Calculated properties

formula  case  functional  remark  isotropic part of the ⁸⁹Y hyperfine tensor [MHz]  anisotropic ⁸⁹Y hyperfine parameter b (A∥ = a + 2b) [MHz]
bixbyite Y₂O₃  Ge at the Y position (GeY), charge 0, spin 1/2, on the Y site with 6 O at a mean 2.28 Å, about C3 symmetry, nucleus: Y with 6 O at 2.18 to 2.36 Å, 4.22 Å from the atom with the most spin, mean of 3 alike  DFT-HSE06  this charge is never the stable one; the isotropic part lacks core polarization  -0.34  -0.09